First-principles data

monoclinic sodium chromite (space group C2/m), Cd incorporated on the Na sublattice (Cd_Na), site fraction 1/8 by PBE → substitution energy 3.5 eV